Calculations on FeRuBi<sub>2</sub>O<sub>6</sub> (No. 25) with AM05 (remark: doubtful) yield a density of states within about 0.2 eV of the Fermi level of 0.428 states/eV per atom, a spin polarisation near the Fermi level of -58.51 % and a largest spin moment on one atom of 3.572 μB.

With PBEsol, we obtain for ZnCd<sub>2</sub>MgO<sub>4</sub> (No. 156) a lattice constant a of 3.391 Å, a lattice constant c of 11.20 Å, a density of 5.632 g/cm³ and a mean distance to the nearest neighbour of 2.040 Å.